Computed values

crystal & space group & system & measured & functional & conduction-band effective mass [mₑ] \\
\hline
ScGa2AlN4 & P-42m, No. 111 & +1% (001) biaxial strain & - & GGA-PBE & 0.28 \\
Hf3N2O3 & Cmcm, No. 63 & pressurized to 2 GPa & - & GGA-PBE & 0.91 \\
vacancy-ordered double perovskite potassium hexabromoplatinate(IV) & - & pressurized to 2 GPa & - & GLLB-SC & 0.40 \\
Ga4PAsSb2 & I-4, No. 82 & - & - & PBEsol+D3(BJ) & 0.05 \\
AlScO3 & P3m1, No. 156 & - & - & GGA-PBE & 0.45 \\
TiO2 & P42/nmc & at 8 GPa & TiO2 (anatase, I41/amd) at ambient pressure: electron mass = 1 m_e (smallest effective mass, slightly oxygen-deficient) & GGA-PBE & 0.69 \\
InAlN2 & P-6m2 & - & - & GGA-PBE & 0.13 \\
Si2GeO6 & C222, No. 21 & - & - & r2SCAN meta-GGA & 0.54 \\